Computed values

Compound; Symmetry; Functional; Result
Sc4RuPt3; P4/mmm, tetragonal; r²SCAN; "imaginary part of the interband dielectric function at 3 eV 7.9; imaginary part of the interband dielectric function at 5 eV 17"
Sr2Rh3PdSb4; P-4m2; r²SCAN; "imaginary part of the interband dielectric function at 3 eV 6.3; imaginary part of the interband dielectric function at 5 eV 7.1"
Ca6Mg2P; Fm-3m; r²SCAN; "imaginary part of the interband dielectric function at 0.5 eV 41; imaginary part of the interband dielectric function at 0.75 eV 23; imaginary part of the interband dielectric function at 1 eV 18; imaginary part of the interband dielectric function at 1.25 eV 15; imaginary part of the interband dielectric function at 1.5 eV 12; imaginary part of the interband dielectric function at 2 eV 4.8"
HfIr7; Fm-3m, cubic; r²SCAN; "imaginary part of the interband dielectric function at 3 eV 19; imaginary part of the interband dielectric function at 5 eV 9.1"
In3SnBi2; C2/c, monoclinic; r2SCAN+rVV10; "imaginary part of the interband dielectric function at 3 eV 13; imaginary part of the interband dielectric function at 5 eV 2.4"
LaAgAl; C2/m, monoclinic; r²SCAN; "imaginary part of the interband dielectric function at 0.5 eV 58; imaginary part of the interband dielectric function at 0.75 eV 32; imaginary part of the interband dielectric function at 1 eV 29; imaginary part of the interband dielectric function at 1.25 eV 26; imaginary part of the interband dielectric function at 1.5 eV 21; imaginary part of the interband dielectric function at 2 eV 19"
MgPd2In; P4/mmm, tetragonal; r²SCAN; "imaginary part of the interband dielectric function at 0.5 eV 46; imaginary part of the interband dielectric function at 0.75 eV 22; imaginary part of the interband dielectric function at 1 eV 8.6; imaginary part of the interband dielectric function at 1.25 eV 4.5; imaginary part of the interband dielectric function at 1.5 eV 2.8; imaginary part of the interband dielectric function at 2 eV 3.5"
Pt4Ag3; Cm; r²SCAN; "imaginary part of the interband dielectric function at 3 eV 11; imaginary part of the interband dielectric function at 5 eV 4.9"
Sr3Zn2Si4; C2/m, monoclinic; r²SCAN; "imaginary part of the interband dielectric function at 0.5 eV 15; imaginary part of the interband dielectric function at 0.75 eV 15; imaginary part of the interband dielectric function at 1 eV 17; imaginary part of the interband dielectric function at 1.25 eV 11; imaginary part of the interband dielectric function at 1.5 eV 8.9; imaginary part of the interband dielectric function at 2 eV 12"
Mg3Cu2; P4/mbm; r²SCAN; "imaginary part of the interband dielectric function at 0.5 eV 68; imaginary part of the interband dielectric function at 0.75 eV 73; imaginary part of the interband dielectric function at 1 eV 114; imaginary part of the interband dielectric function at 1.25 eV 44; imaginary part of the interband dielectric function at 1.5 eV 27; imaginary part of the interband dielectric function at 2 eV 11"
NdPtSn; P-62m, hexagonal; r²SCAN; "imaginary part of the interband dielectric function at 3 eV 19; imaginary part of the interband dielectric function at 5 eV 9.2"
Sc3Ni4Zn; R-3m, rhombohedral; r²SCAN; "imaginary part of the interband dielectric function at 0.5 eV 77; imaginary part of the interband dielectric function at 0.75 eV 28; imaginary part of the interband dielectric function at 1 eV 14; imaginary part of the interband dielectric function at 1.25 eV 12; imaginary part of the interband dielectric function at 1.5 eV 9.6; imaginary part of the interband dielectric function at 2 eV 9.9"
1T-PtSe2; P-3m1; r2SCAN+rVV10; "imaginary part of the interband dielectric function at 3 eV 20; imaginary part of the interband dielectric function at 5 eV 4.7"
Y2Cu7Al12; P-3, trigonal; r²SCAN; "imaginary part of the interband dielectric function at 3 eV 16; imaginary part of the interband dielectric function at 5 eV 5.7"
Y2Bi2O7; Fd-3m, cubic; r²SCAN; "imaginary part of the interband dielectric function at 0.5 eV 1.4; imaginary part of the interband dielectric function at 0.75 eV 0.05; imaginary part of the interband dielectric function at 1 eV 0.01; imaginary part of the interband dielectric function at 1.25 eV 0.01; imaginary part of the interband dielectric function at 1.5 eV 0.00; imaginary part of the interband dielectric function at 2 eV 0.46"
AcRuPN; P4/nmm, tetragonal; r²SCAN; "imaginary part of the interband dielectric function at 3 eV 7.3; imaginary part of the interband dielectric function at 5 eV 7.8"